First-principles data

YPt6B2 (P6/mmm, No. 191) was studied in HSE12s, where its average DOS within approximately ±0.4 eV of the Fermi level equals 0.247 states/eV per atom.

Within MS-PBEl, Ag4GeSb3Te8 (R-3m, No. 166) is found to have an average DOS within approximately ±0.4 eV of the Fermi level of 0.309 states/eV per atom.

β′-TiCu4 was studied in r2SCAN+SOC, where its average DOS within approximately ±0.4 eV of the Fermi level equals 0.534 states/eV per atom.

The point defect Ti_Zr in ZrTe3 (P2_1/m, No. 11) (substituted fraction x = 1/8) was studied in r2SCAN+D3(BJ), where its average DOS within approximately ±0.4 eV of the Fermi level equals 0.274 states/eV per atom.

La substituting for U (12-fold site) in U2Cu2As3O (P4/nmm) (12.5% La) was studied in GGA-PBEsol, where its average DOS within approximately ±0.4 eV of the Fermi level equals 1.234 states/eV per atom, its spin polarisation in the vicinity of the Fermi level equals 81.50 %, its net spin magnetic moment per cell equals 13.98 μB and its highest spin magnetic moment among all atomic sites equals 1.844 μB.

The neutral point defect Vac_O in La2Y2O (P4/mmm, No. 123) (cell size N_atoms = 30) was studied in r2SCAN+rVV10, where its average DOS within approximately ±0.4 eV of the Fermi level equals 0.985 states/eV per atom.

Ti3VC3 (Cmcm, No. 63) was studied in r2SCAN+SOC, where its average DOS within approximately ±0.4 eV of the Fermi level equals 0.428 states/eV per atom.

Within HSE, the point defect Hf_In in blue gold (AuIn2) (12.5% Hf doping) is found to have an average DOS within approximately ±0.4 eV of the Fermi level of 0.355 states/eV per atom.

A neutral Zr vacancy (site 1 of 2) in Zr2InS4 (P2/m) (28-atom cell) was studied in MS1, where its average DOS within approximately ±0.4 eV of the Fermi level equals 0.027 states/eV per atom.

Hf substituting for Ti (next to 8 Ti, 2 W and 4 Zn) in Ti5WZn2 (I4/mmm) (1 in 20) was studied in r2SCAN+SOC, where its average DOS within approximately ±0.4 eV of the Fermi level equals 1.190 states/eV per atom.

Within r²SCAN, the neutral point defect Vac_Ni in Mg2NiAu4 (I4/mmm, No. 139) (cell size N_atoms = 28) is found to have an average DOS within approximately ±0.4 eV of the Fermi level of 0.372 states/eV per atom.

Within OFR2, the neutral point defect Vac_Ga (site 4 of 6) in Ga6N3P2As (Pm, No. 6) (cell size N_atoms = 24) is found to have an average DOS within approximately ±0.4 eV of the Fermi level of 0.164 states/eV per atom.

The neutral point defect Vac_Sb in La2Pt2SbP (P3m1, No. 156) (cell size N_atoms = 24) was studied in optB88-vdW, where its average DOS within approximately ±0.4 eV of the Fermi level equals 0.482 states/eV per atom.

A neutral Te vacancy in TaPd6Te (P4/mmm) (32-atom cell) was studied in optB88-vdW, where its average DOS within approximately ±0.4 eV of the Fermi level equals 0.519 states/eV per atom.

Within optB88-vdW, PtTa2Te2Se4 (C2/m) is found to have an average DOS within approximately ±0.4 eV of the Fermi level of 0.182 states/eV per atom.

Au substituting for Cu (site 3 of 4) in MgY3Cu8 (Cm) (1 in 24) was studied in GGA-PBEsol, where its average DOS within approximately ±0.4 eV of the Fermi level equals 0.592 states/eV per atom.